Simulation summary

trigonal Co3Fe2 (P3m1), -1% strain applied along the [0001] axis / BLYP / total magnetic moment per atom: 1.7 μB per atom
monoclinic BiRuCa2O6 (C2/m) / LDA / total magnetic moment per atom: 0.2 μB per atom